Crystal; System; Theory; Remark; Gibbs energy barrier at 25 °C (largest rise from the reactants or any minimum reached first) [kJ/mol]
Sn-O bond breaking by HF(aq) in SnO₂ modeled as a Sn(OH)₃-OSn(OH)₃ cluster; 6 further explicit waters, etchant at 1 mol/L, an alternative to the lowest path found, a path on which the metal first binds the new group; PBE0-D3(BJ)/SMD//B3LYP-D4; "this method missed its lab check; the metal has fewer neighbors than in many solids, so may react far more easily than its film; the metal may hold too few waters; ωB97M-V's barriers on metals are below measured ones; forms with a further bridge, which can be much lower, were left out"; 55.5